{"formula": "Fe7Mn intermetallic", "sg": "Im-3m", "xc": "SevenNet-0 (machine-learned potential)", "remark": "without LO-TO splitting", "highest zone-center phonon [cm-1]": 208}
{"formula": "Hf2MnAu", "sg": "P4/mmm", "xc": "HSE", "remark": "without LO-TO splitting", "highest zone-center phonon [cm-1]": 243}
{"formula": "Ti2N (titanium nitride)", "sg": "R-3m", "case": "at p = 8 GPa", "xc": "PET-OMat-S (machine-learned potential)", "remark": "without LO-TO splitting", "highest zone-center phonon [cm-1]": 636}
{"formula": "CsCl-type KH", "sg": "Pm-3m", "case": "-1.2% (001) biaxial strain", "xc": "r2SCAN+D4", "remark": "without LO-TO splitting", "highest zone-center phonon [cm-1]": 474}